DFT results

According to ωB97M-V//ωB97X-D3(BJ), the gas-phase dissociation B(vinyl)2 → B(vinyl) + C2H3 (remark: not checked against measurements) has a BDE at 0 K of 4.03 eV.
According to DFT (r2SCAN), the Σ13 (52-70)[0001] symmetric tilt grain boundary in hcp Ru (remark: not checked against measurements) has a work of separation relative to the crystal's relaxed free surfaces of 4.97 J/m2 and an ideal brittle fracture energy of the perfect lattice on the GB planes of 6.96 J/m2.
According to transition-state theory on r2SCAN+rVV10, the reaction N-H* + SiMe2Cl2 → N-SiMe2Cl* + HCl (SiMe2Cl2 = dichlorodimethylsilane) on amorphous Si3N4 with 4.3 NH2 and 4.3 NH per nm² (1.16 nm² cell, gas at 10 Pa) (remark: this method missed its lab check on sticking probabilities; its edge-sharing tetrahedra may be unusually reactive; one patch of a glass that a learned potential made; other bonds change too; the adsorbed by-product has given its proton to another atom; the slab has a lower form) has a log10 of the net turnover frequency in s⁻¹ at 150 °C, neglecting competing reactions of -2.4, a log10 of the net turnover frequency in s⁻¹ at 250 °C, neglecting competing reactions of -2.1, a log10 of the net turnover frequency in s⁻¹ at 350 °C, neglecting competing reactions of -1.9 and a log10 of the net turnover frequency in s⁻¹ at 450 °C, neglecting competing reactions of -1.7.
At the harmonic transition-state theory on rev-vdW-DF2 level, the reaction cyclo[CH(SiI)CHCHCHCH]* → cyclo[CH(Si)CHCHCHCH]* + I* on Si-terminated Mo3Si(110) (remark: this method missed its lab check on barriers) shows a log10 kf(200 °C) in s⁻¹ of 10.7, a log10 kf(300 °C) in s⁻¹ of 11.5, a log10 kf(400 °C) in s⁻¹ of 12.0 and a log₁₀(k_−1/s⁻¹), reverse step, per site with θ = 1 for each reacting adsorbate, T = 300 °C of 10.6.
At the r2SCAN+rVV10 level, Hf0.5Zr0.5O2:Y (Pca2₁, 6.25% cation-site substitution, 1.56% of O sites vacant for charge balance) ((001) film at +3% biaxial strain, one quasi-random Hf15Zr15Y2O63 cell, single domain, axis 1 the long one and 3 along the polarization as counted from fluorite) shows a clamped-ion e33 of 0.52 C m⁻², a relaxed-ion minus clamped-ion piezoelectric constant e33 of -2.90 C m⁻² and an elastic constant C33 without internal-strain relaxation of 399 GPa.
According to transition-state theory on r2SCAN+rVV10, the reaction Si-H + HF → Si-F + H2 of one molecule with one Si-H bond in non-crystalline SiCN hydrogenated to 21 at.% H (cell formula Si46N32C26H28) (at one 1.49 Å bond picked as typical, with the attacked Si bonded to H at 1.49, N at 1.80, C at 1.88 and C at 1.96 Å, and the leaving H to 1 Si) (remark: not checked against measurements; the glass is a bond-switching model; this glass's gap and easiest reactions may be those of defects; may be several orders of magnitude too high; no tunnelling or back reaction) has a log10 of the reaction rate constant k in s⁻¹ at 25 °C, starting from the molecular precursor state beside the bond of -14.2 and a reaction rate per bond at 25 °C in equilibrium with a gas reservoir at 1 bar (log10 of the value in s⁻¹) of -14.2.
According to r2SCAN ΔSCF on r2SCAN+rVV10 geometries, a Si atom (in Cl4H2NSi2; bonded to N, Cl and Si, and to O of the surface) of the adsorbed product of the step O-Si(SiCl3)Cl2* + NH3 → O-Si(SiCl3)Cl(NH2)* + HCl (earlier: Si2Cl6 binds at O-H and loses Cl as HCl; SiCl3 = trichlorosilyl) on α-cristobalite SiO2(101) with 4.9 single silanols per nm² (coverage 0.61 per nm²) (remark: not checked against measurements; the product may have lower forms) has a Si 2p3/2 binding energy shift relative to Si bonded to 3 Cl and Si in gas-phase Si2Cl6 of -1.02 eV, an initial-state Si 2p3/2 binding energy shift with respect to Si bound to 3 Cl and another Si in gaseous Si2Cl6 of -0.69 eV and a ΔBE_final-state(Si 2p3/2) vs. Si bonded to 3 Cl and Si in Si2Cl6(g) of -0.33 eV.
According to r2SCAN+rVV10//rev-vdW-DF2, CH3C(N)NCHO* → CH3C(N)NCO* + H* on Cu(111) (remark: the same calculation in rev-vdW-DF2 missed its lab check) has an Ea from the adsorbed reactant of 1.23 eV.